First-principles data

rev-vdW-DF2 gives CdCl2-type NiI2 (space group R-3m) (remark: not the ground state) a magnetization M of 0.6 μ_B/atom.

DFT-r2SCAN predicts that Cr4O8PdZn (space group F-43m, #216) has a magnetization M of 0.7 μ_B/atom.

DFT-PBE gives AsCa2Mn6P4 (space group I4mm, #107) a magnetization M of 0.0 μ_B/atom.

DFT-PBE predicts that Cr2O3 (space group R-3c) (remark: not the ground state) has a magnetization M of 1.2 μ_B/atom.